DFT results

Calculations on the reaction O-H* + TaCl5 → O-TaCl4* + HCl (first ligand exchange) on hydroxylated α-Al2O3(0001) with 15.3 bridging OH/nm² (1.37 nm² cell) with r2SCAN+rVV10 yield a Ta–O distance for the bond formed in the reaction, in the product of 1.76 Å.

With r2SCAN+rVV10, we obtain for the reaction O-H* + Ta(NMe2)5 → O-Ta(NMe2)4* + HNMe2 (first ligand exchange) on hydroxylated m-HfO2(-111) (2.3 terminal OH nm⁻², 2.3 bridging OH nm⁻²) (1.31 nm² cell) a Ta–O distance for the bond formed in the reaction, in the product of 2.06 Å.